Computed values

Calculations on the cleavage of the Si–Ge bond by aqueous OH⁻ in the Si(OH)2F-GeH3 cluster model of SiGe (3 additional explicit H₂O, etchant at 1 mol L⁻¹, associative reaction path) with ωB97M-V/SMD//B3LYP-D4 (remark: this method missed its lab check) yield a ΔG of the reactant complex vs. separated reactants (25 °C) of -23.0 kJ mol⁻¹, a Gibbs free energy of the first transition state (Si-O bond formation) relative to the separated reactants at 25 °C of 28.4 kJ mol⁻¹, a ΔG of the first intermediate (adduct) vs. separated reactants at 25 °C of -25.1 kJ mol⁻¹, a Gibbs free energy of TS2 (Si–Ge bond cleavage) relative to the separated reactants at 25 °C of -18.2 kJ mol⁻¹, a relative free energy of the bond-cleaved second intermediate bearing a new group on its center (25 °C, sum of isolated reactants set to zero) of -49.7 kJ mol⁻¹ and a free energy of the H-transfer transition state TS3 relative to the isolated reactants at 25 °C of -32.9 kJ mol⁻¹.
Calculations on an ordered monolayer of the amine C18H39N (R-NH2 → RNH2*, R = octadecyl) on bare Cu(110) (5.58 molecules per nm², 1 per cell) with rev-vdW-DF2 (remark: this kind of calculation missed its lab check; such changes were mostly too negative; a thicker slab binds a little more weakly) yield a work function shift ΔΦ on coating of -2.71 eV.
With r²SCAN, we obtain for the H–Y complex (H(i)–Y(Zr)) in zircon (ZrSiO4) (charge 0, C1 symmetry, atom: the defect's H, with 1 O as neighbours) (remark: the structure may be metastable in r2SCAN) an Einstein frequency along the stiffest axis (all other atoms fixed) of 3128 cm-1, an Einstein wavenumber along the intermediate principal axis (all other atoms fixed) of 1211 cm-1 and a ν̃_E (softest axis, all other atoms fixed) of 736 cm-1.
With HSE, we obtain for substitutional Pd on the Dy site in bixbyite dysprosium(III) oxide (8a site, CN = 6 (O), d_avg = 2.28 Å) (remark: a further charge may be stable) a lowest stable defect charge state of -3 e.
With RPBE//r2SCAN+rVV10, we obtain for the reaction O-H* + Zr(NMe2)4 → O-Zr(NMe2)3* + HNMe2 (first ligand exchange) on hydroxylated bixbyite In2O3(111) with 3.4×10¹⁴ cm⁻² bridging OH groups (cell cross-section 1.78 nm² parallel to the surface) (remark: r2SCAN+rVV10 missed its lab check on barriers; a barrierless path may exist) an activation barrier relative to the adsorbed state of 0.25 eV, a saddle-point energy relative to the separated reactants of 0.65 eV, a reverse barrier from the adsorbed products of 0.20 eV and an overall energy barrier including desorption (largest rise from any state to a later one) of 0.65 eV.
With LAK on r2SCAN geometries, we obtain for rutile GeO2 (P42/mnm) with W on 6.25% of the Ge sites (2.2×10²¹ cm⁻³) (periodic array of neutral dopants, at the undoped r2SCAN lattice, site symmetry mmm, no spin-orbit coupling) (remark: not checked against measurements; another form is close in energy, and other methods may prefer it) a calculated band center of the lowest spin-majority impurity band in the band gap, measured from the valence band maximum of 1.77 eV, a calculated onset of the lowest majority-spin impurity band in the gap relative to E_VBM of 1.66 eV, a calculated top of the lowest majority-spin impurity band in the gap above the valence band edge of 1.85 eV, an electron occupancy of the lowest spin-up (majority) impurity band in the gap of 100 %, a localisation on the W atom of the lowest majority-spin in-gap impurity band of 78 % and a W-neighbor share of the lowest majority-spin in-gap impurity band of 7 %.
With PBE0-D3(BJ)//ωB97X-D3(BJ), we obtain for the gas-phase dissociative electron attachment e⁻ + YH(NEtMe)2 → YH(NEtMe) + NEtMe⁻ (remark: not checked against measurements) a thermochemical threshold at 0 K of 3.04 eV.
Calculations on Nb on Al's site in Al7BN8 (Cm) (an ordered alloy, on the 4b site with 4 N neighbours at a mean 1.90 Å) with HSE yield a zero-phonon line (ZPL) for hole capture at q = +1 of 2.82 eV, an E_rel (h⁺ capture at q = +1) of 1.23 eV, an avg. phonon energy (h⁺ capture at q = +1) of 70 meV, a lower-bound estimate of the Huang–Rhys parameter S for hole trapping in charge state +1 of 17.6, a classical nonradiative hole-trapping barrier (defect charge +1 before capture) of 0.51 eV and a photoluminescence peak energy for radiative recombination of a valence-band hole with the defect in charge state +1 of 1.58 eV.
Calculations on substitutional Cr on the Ga site in GaAs (gallium monoarsenide) (q = 0, S = 3/2, approximately C_3v symmetry) with DD-PBE0 on HSE06 geometries yield a total arsenic spin population of -0.48 electrons, a total chromium spin population of 3.39 electrons and a total gallium spin population of 0.09 electrons.
With r2SCAN molecular dynamics, we obtain for the recoil ejection of AlF from the surface of F-modified α-Al2O3(0001) (O → 2 F, 10.2 nm⁻², from the bare surface) (AlF (bridging ligands included) given a 19.17 eV kick normal to and out of the surface, 1 Al-O, 3 Al-F and 1 F-Al bonds to the surface, Al lying 2.74 Å below the top atom, 1.37 nm² lateral cell, 0 K, one MD run) a ΔE_pot(t = 6.04 fs) of 1.95 eV, a ΔE_pot(t = 12.22 fs) of 4.36 eV, a ΔE_pot(t = 18.79 fs) of 6.53 eV, a ΔE_pot(t = 26.94 fs) of 7.59 eV, a ΔE_pot(t = 37.43 fs) of 7.54 eV and a ΔE_pot(t = 51.76 fs) of 7.46 eV.
Calculations on Li on Zn's site next to a vacancy of Zn in wurtzite ZnO (P63mc) (charge -1, spin 1, about C1 symmetry, nucleus: Zn with 4 O at 1.95 to 1.97 Å, 1.97 Å from the atom with the most spin, the higher in isotropic coupling's size of 2 such) with HSE yield a ⁶⁷Zn electric quadrupole coupling e²qQ/h of 11.0 MHz, a nuclear quadrupole coupling asymmetry η of 0.35, a spin-up minus spin-down electron count in the atom's Voronoi cell of 0.004 electrons, a s-orbital spin population in the atom's PAW sphere of -0.005 electrons, an integrated p spin density inside the atomic PAW sphere of -0.007 electrons and a d-orbital spin population in the atom's PAW sphere of 0.016 electrons.
With rev-vdW-DF2, we obtain for the reaction SiI2N(C(CH3)(NCH(CH3)2))(CH(CH3)2)* → iPr-amd* + SiI2* on Ni/Si-terminated NiSi(010) (axes b < a < c) (iPr-amd: N,N'-diisopropylacetamidinate) (remark: not checked against measurements) a reaction energy for separately adsorbed reactants and products of -1.20 eV.
With rev-vdW-DF2, we obtain for the reaction HBr* → Br* + H* on Sc/Si-terminated ScSi(010) (axes c < a < b) (remark: the saddle is mainly another motion than the bond's breaking) a r(Br···H) of the scissile bond in the transition structure of 1.50 Å, an imaginary frequency of the transition state (magnitude, rigid slab) of 50 cm-1, a net atomic Bader charges summed over the adsorbate in the transition state of -0.20 e and a zero-point energy correction to the forward activation energy of -0.03 eV.
Calculations on the vacancy–P complex (V(Si)–P(Si)) in zinc-blende SiGe (ordered compound, not a random alloy, M_tot(q = +1) = 0 μB, M_tot(q = 0) = 1 μB) with HISS (remark: the same atoms are lower as another defect; the spin is unsure; a lower electronic state was found; such values missed their lab check) yield a reorganisation energy λ for q = +1, starting at the q = 0 equilibrium geometry of 0.17 eV, a Huang–Rhys S of the final charge state +1 after a vertical transition at the geometry of charge state 0 of 18, a ħΩ (charge +1, +1/0 configuration coordinate) of 10 meV, a reorganisation energy λ for q = 0, starting at the q = +1 equilibrium geometry of 0.22 eV, a Huang–Rhys S of the final charge state 0 after a vertical transition at the geometry of charge state +1 of 20 and a ħΩ (charge 0, +1/0 configuration coordinate) of 11 meV.
With LAK on r2SCAN geometries, we obtain for an O atom (bonded to 2 In and 2 Zn; 1.99 Å from the defect) at interstitial H (charge -1; as a hydroxyl; nearest metals Zn at 2.5 Å, Zn at 2.6 Å, Zn at 2.6 Å, In at 2.7 Å and In at 2.7 Å) in amorphous InZnO_x (In/Zn = 1/2) (remark: such values missed their lab check; a learned potential made the glass; it may ionize in a larger cell; metals trap two of the electrons, and in HSE06 such forms are almost never as stable as charge +1; includes a lasting rearrangement of the glass) a ¹⁷O C_Q of 2.39 MHz.
With r2SCAN molecular dynamics, we obtain for one impact of a neutral 25 eV Ar atom on TMS-capped α-cristobalite SiO2(101) with 2.4 nm⁻² OSi(CH3)3 and 2.4 nm⁻² OH (normal incidence (θ = 0°), target point 0.1 Å from the highest Si atom, passing 0.87 Å from H 2.2 Å above the top and 1.28 Å from C 1.2 Å above the top, slab held at 0 K, depth below the uppermost host atom (negative values above it)) (remark: the total energy wasn't well conserved; one trajectory, not a mean) a ΔE_pot(t = 251.2 fs) of 11.50 eV and a ΔE_pot(t = 373.1 fs) of 9.59 eV.
Calculations on the reaction SnH4(g) + H* → SnH3* + H2(g) (exchange with a surface group; the molecule's Sn atom gives one of its own H atoms to the leaving group, and takes the surface's) at a surface Si atom at a step's edge on H/Si(001)-(2×1) with unrebonded SB-type steps (cell cross-section 4.73 nm² parallel to the surface) with ωB97M-V//r2SCAN+rVV10 (remark: not checked against measurements) yield a reactant adsorption energy (negative if bound) of -0.31 eV, a reaction energy from separated reactants to separated products of -0.32 eV, a pre-desorption reaction energy, from separated reactants to adsorbed products of -0.40 eV and a desorption energy of the gas-phase product of 0.08 eV.
With r²SCAN, we obtain for Ni substituting for Si at the coincidence interface of tetragonal MoSi2(110) with Ti-terminated TiN(111) (one solute atom per 0.71 nm², with TiN strained 0.9% and 0.6% to fit a 4:9 surface-cell match at 0.1° rotation) (remark: this method missed its lab check; an idealized interface, with no sites tried inside the TiN; the conductor would break within itself first) a Rice-Wang strengthening energy per solute atom (positive = strengthening, negative = embrittling), solute remaining on the TiN surface of 0.60 eV and a change in Griffith work of interfacial separation due to the solute, per unit area, solute on the TiN free surface after cleavage of 0.14 J/m^2.
Calculations on IrF6 adsorbed on Si-terminated IrSi(011) (axes b < a < c) carrying 7.6 preadsorbed I per nm² (1.57 nm² of surface per periodic cell) with rev-vdW-DF2 (remark: the layer rearranges into a higher form than its reference, and a lower one may exist) yield a net atoms-in-molecules (AIM) charge of the adsorbate of -2.14 e, a work function change upon adsorption, ΔΦ of 0.85 eV and a maximum harmonic vibrational wavenumber of the adsorbate of 603 cm-1.
With HSE06 ΔSCF on r2SCAN geometries, we obtain for the Si–P complex (Si(C)–P(C)) in 4H-carborundum (4H polytype, charge +1, on the C site with 4 Si at 1.88 to 1.90 Å and the C site with 4 Si at 1.89 Å, atom: C with 4 Si at 1.87 to 1.91 Å, 3.1 Å from the defect) (remark: such values missed their lab check) a C 1s XPS chemical shift vs. the equivalent site in the defect-free crystal of 0.49 eV and a C 1s binding energy minus its site-averaged value in the defect-free lattice of 0.51 eV.
Calculations on gaseous SrH (name: strontium monohydride) with binary-encounter-Bethe (BEB) theory on G0W0 levels//ωB97X-D3(BJ) (remark: not checked against measurements) yield a total electron-impact ionization cross section at 8 eV of 1.83 Å², a total electron-impact ionization cross section at 10 eV of 3.55 Å², a total electron-impact ionization cross section at 12 eV of 4.90 Å², a total electron-impact ionization cross section at 15 eV of 6.22 Å², a total electron-impact ionization cross section at 20 eV of 7.30 Å² and a total electron-impact ionization cross section at 30 eV of 7.74 Å².
With PBEsol ΔSCF on r2SCAN+rVV10 geometries, we obtain for a surface Hf atom (bonded to 5 O and 2 F, and to O of the adsorbate; 1.4 Å below the adsorbate-free surface's top heavy atom) beside adsorbed atomic O on fluorinated monoclinic HfO2(001), with 7.6 bridging F per nm² (coverage 0.95 per nm²) (remark: its lab check passed, but had no case like this; one of several forms of this termination; the surface is metastable, as it has a lower form; its calibration, in a metal, may not carry over; less sure for a transition metal in a compound) a BE(Hf 4f7/2) relative to E_vac of the surface prior to adsorption (single-line experimental calibration) of 22.57 eV.
With LC-ωPBE-D3(BJ)/SMD//B3LYP-D4, we obtain for the aqueous-phase hydrolysis of the Ta-O linkage by H3O⁺ in the TaO(OH)2-OTaO(OH)2 cluster representing Ta2O5 (2 more waters included explicitly, 1 mol dm⁻³ etchant, proceeds by hydrolysis) (remark: this method missed its lab check; rough, as its top isn't a saddle; the metal has fewer neighbors than in many solids, so may react far more easily than its film; the metal may hold too few waters; ωB97M-V's barriers on metals are below measured ones; forms with a further bridge, which can be much lower, were left out) an overall free-energy barrier ΔG‡ (25 °C, largest climb from the reactants or any earlier minimum) of 55.6 kJ mol⁻¹ and a log10 k (Eyring, per bond, k in s⁻¹, 25 °C, 1 M etchant) of 3.0.
With TASK on r2SCAN+rVV10 geometries, we obtain for a wurtzite Al0.67Sc0.33N(0001) thin-film capacitor with its top and bottom Au(001) electrodes shorted together (single-domain ordered-alloy slab with 8 cation planes, minority cations forming zigzag chains, fcc gold strained to fit the slab, atomically abrupt interfaces) (remark: the same calculation in r2SCAN+rVV10 missed its lab check; includes any change in the interface's bonding) a change in electron Schottky barrier height on polarization reversal (P away from minus toward the electrode) of 0.67 eV.